Calculated properties

rVV10 predicts that a 2D form of chromium thiochloride (two layers, turned 180°, Cl over Cl) has a magnetic moment of 1.00 Bohr magnetons per atom. DFT (LDA) gives the Fe-Pt-Ni compound FePtNi$_{2}$ (I$\bar{4}$m2, tetragonal) a magnetic moment of 1.09 Bohr magnetons per atom. hybrid DFT (HSE06) gives Y2FeAg (P4/mmm) a magnetic moment of 0.38 Bohr magnetons per atom. DFT (r2SCAN) gives the lanthanum yttrium iron carbide LaYFe$_{2}$C$_{4}$ (P1, triclinic) (1 + 1 superlattice) a magnetic moment of 0.32 Bohr magnetons per atom. DFT (PBEsol) predicts that the Fe-Ni-Co-Al compound FeNiCo$_{6}$Al$_{4}$ (Pmmm, orthorhombic) (1 + 1 superlattice) has a magnetic moment of 0.59 Bohr magnetons per atom. DFT (r2SCAN) gives the Ti-Au compound TiAu$_{5}$ (Cmmm, orthorhombic) a magnetic moment of 0.17 Bohr magnetons per atom. SCAN predicts that Hf2TaNbMn4 (P4/mmm) (1 + 1 superlattice) has a magnetic moment of 0.11 Bohr magnetons per atom. rev-vdW-DF2 gives ReWTe4 (P-3m1) (2 + 2 superlattice) a magnetic moment of 0.11 Bohr magnetons per atom.